Simulation summary

We ran DD-PBE0 on Si self-diffusion along the Σ5 (001) twist grain boundary in diamond-cubic Si (q = 0 e) (remark: not checked against measurements; not relaxed in its magnetic state) and found that its minimum activation energy over directions, referenced to bulk diffusion is -0.88 eV.
We ran r2SCAN on O diffusion along the Σ19 (116)[1-10] symmetric tilt grain boundary in bcc Mo (remark: this method missed its lab check; the path in the bulk is nearly flat, and its top is unsure) and found that its minimum activation energy over directions, referenced to bulk diffusion is 0.75 eV and its activation energy in the easiest direction minus the bulk value, plus the segregation energy is -1.98 eV.
We ran r2SCAN on P diffusion along the coincidence interface between Cu (111) and the Ta-terminated (0001) face of WC-type TaN (4:3 heterointerface supercell, azimuthal angle 30°, misfit strain of -0.6% and -0.6% accommodated in TaN) (remark: this method missed its lab check; an idealized interface; may depend on the cell's width) and found that its minimum activation energy over directions, referenced to bulk diffusion is -0.69 eV and its activation energy in the easiest direction minus the bulk value, plus the segregation energy is -1.50 eV.
When diffusion of Ru within the plane of the Σ3 (111)/[11̄0] symmetric tilt GB of FCC Ir is calculated with r2SCAN (remark: this method missed its lab check; not relaxed in its magnetic state), the minimum activation energy over directions, referenced to bulk diffusion is -0.69 eV and the activation energy in the easiest direction minus the bulk value, plus the segregation energy is -0.73 eV.